DFT results

crystal  system  method  remark  Ga 1s binding energy shift without final-state effects, relative to the Ga average in the defect-free film [eV]  Ga 1s BE shift (initial state only, same atom, defective minus pristine) [eV]
a-InGaZnO₄ (cooling rate 270 K/ps)  Ga atom (bonded to 4 O; 3.14 Å from the defect) at an O vacancy holding one H (charge +1; as H on metal; the missing O was bonded to 1 In, 1 Ga and 2 Zn; nearest metals Zn at 1.6 Å, In at 2.2 Å, Zn at 2.6 Å, Ga at 3.1 Å and In at 3.4 Å)  DFT-r2SCAN  not checked against measurements; a learned potential made the glass; includes a lasting rearrangement of the glass; without the cell's charged background, about 0.2 eV higher per unit of positive charge; with the core hole its sign may differ  0.26  0.09